First-principles data

crystal	case	method	remark	core-level C 1s binding energy (from the Fermi level, calibrated to one measured line) [eV]
clean Rh(111)	C atom (bonded to 3 H and S) of intact adsorbed MeSH, coverage 1.01 per nm²	r2SCAN ΔSCF on r2SCAN+rVV10 geometries	its lab check passed, but had no case like this; at best metastable, as a reacted form is lower	284.99
clean Cu(111)	C atom (bonded to H, 2 C and Sc; one of 10 alike) of intact adsorbed ScCp3, coverage 1.14 per nm²	r2SCAN ΔSCF on r2SCAN+rVV10 geometries	its lab check passed, but had no case like this; partly dissociated, with a bond stretched by over 18%; a charge-transfer final state, so the main line may lie higher	284.84